Calculated properties

monoclinic MgAgInSe3 [Cm] by DFT-HSE06 → formation energy -0.8 eV per atom
cubic NaAu3TiS4 [P-43m] by DFT-PBEsol (remark: without LO-TO splitting) → highest optical phonon frequency at Γ 383 cm^-1
monoclinic Pb3STe2 [C2/m] by DFT-HSE06 → V/N 32 Å³/atom
cubic Au3VSe4 [P-43m], -0.75% (110) biaxial strain by DFT-HSE06 (remark: without LO-TO splitting) → highest optical phonon frequency at Γ 300 cm^-1
rhombohedral Ti2SbS [R3m] by DFT-r2SCAN → V/N 18 Å³/atom
trigonal Hf2TiTe6 [P-3m1] by HSE06+D3(BJ) → softest optical mode frequency at q = 0 (negative if unstable) 27.19 cm^-1
hexagonal diamond Sn [P63/mmc], -1% biaxial strain in the (0001) plane by DFT-r2SCAN → electronic density of states near the Fermi level (within about 0.2 eV) 0.025 states/eV per atom, strain energy per atom 2.153 meV atom⁻¹, average in-plane stress (tensile positive) -1.030 GPa
tetragonal Cu2InGaSe4 [I-4], +1% [110] uniaxial strain by DFT-r2SCAN → lattice constant c 11.33 Å, crystal density 5.600 g cm⁻³, mean NN distance 2.443 Å, smallest first-neighbour distance of gallium 2.441 Å, distance from Ga to its farthest first-shell neighbor 2.445 Å, mean strain normal to the load axis -0.307 %